Computed values

Task: estimate the r²SCAN+rVV10 result for the CNNb2 (100) surface in C2/m, monoclinic (6.7 Å thin film) (remark: doubtful: it includes the strain energy of another functional's geometry).
Answer: surface energy per unit area 1.8 J/m^2

Task: estimate the PET-OMAD-S (machine-learned potential) result for the AgAu (11-20) surface in R-3m, rhombohedral (8.8 Å thin film).
Answer: surface energy per unit area 1.2 J/m^2

Task: estimate the PW91 result for the (001) surface plane of Pb (elemental lead) in Fm-3m, cubic (14.8 Å thin film) (remark: doubtful: it includes the strain energy of another functional's geometry).
Answer: surface energy per unit area 0.3 J/m^2
Experiment gives Pb (Fm-3m) a mean surface energy of 0.56 J/m² (generally measured just below the melting point).

Task: estimate the PET-OMAD-S (machine-learned potential) result for the HgMgTe2 (11-20) surface in R3m, rhombohedral (9.2 Å thin film).
Answer: surface energy per unit area 0.2 J/m^2

Q: What does GGA-PBEsol give for the BaNiS2 (100) surface in P4/nmm, tetragonal (6.5 Å thin film)?
A: The surface energy per unit area is 0.7 J/m^2.

Q: What does GGA-PBEsol give for the Al2AsBi2In (010) surface in Cm, monoclinic (6.7 Å thin film) (remark: doubtful: it includes the strain energy of another functional's geometry)?
A: The surface energy per unit area is 0.5 J/m^2.

Task: estimate the PBE+D3 result for the CsCl-type rubidium bromide (110) surface in Pm-3m, cubic (14.4 Å thin film) (remark: doubtful: it includes the strain energy of another functional's geometry).
Answer: surface energy per unit area 0.3 J/m^2

Q: What does PET-MAD-S 1.6 (machine-learned potential) give for the (11-20) surface of HfTiC2 in R-3m (6.3 Å film)?
A: The surface energy per unit area is 3.7 J/m^2.

Q: What does SCAN give for the Al2Ru (110) surface in I4/mmm, tetragonal (4.4 Å thin film) (remark: doubtful: it includes the strain energy of another functional's geometry)?
A: The surface energy per unit area is 2.1 J/m^2.

Task: estimate the MACE-MPA-0 (machine-learned potential) result for the diaspore-type GaHO2 (010) surface (4.5 Å thin film).
Answer: surface energy per unit area 1.0 J/m^2

Task: estimate the GGA-PBEsol result for the (10-10) surface of Ti3CN2 in P-3m1 (7.8 Å film).
Answer: surface energy per unit area 3.4 J/m^2

Q: What does GGA-PBEsol give for the BaO6SnSrTi (100) surface in I-4, tetragonal (8.5 Å thin film)?
A: The surface energy per unit area is 1.1 J/m^2.

Task: estimate the GGA-PBE result for the (001) surface of Ba2SnO4 in I4/mmm (13.4 Å film).
Answer: surface energy per unit area 0.5 J/m^2

Task: estimate the GGA-PBEsol result for the CoNiPd (110) surface in I4mm, tetragonal (5.5 Å thin film).
Answer: surface energy per unit area 2.3 J/m^2

Q: What does DFT-LDA give for the (001) surface of NiAl2 in Immm (16.0 Å film)?
A: The surface energy per unit area is 1.8 J/m^2.

Task: estimate the GGA-PBE result for the B3 aluminum monophosphide (110) surface (7.7 Å thin film) (remark: doubtful: it includes the strain energy of another functional's geometry).
Answer: surface energy per unit area 0.9 J/m^2